First-principles data

A surface As atom (bonded to 3 Ga, and to Hf of the adsorbate; 0.2 Å below the adsorbate-free surface's top heavy atom; one of 2 alike) beside intact adsorbed HfCl4 on bare GaAs(110) surface (coverage 0.74 × 10¹⁴ cm⁻²) was studied in r2SCAN ΔSCF on r2SCAN+rVV10 geometries (remark: its lab check passed, but had no case like this; its calibration, in a metal, may not carry over), where its As 3d5/2 XPS binding energy referred to the vacuum level of the surface before adsorption and calibrated to a single measured peak equals 45.59 eV.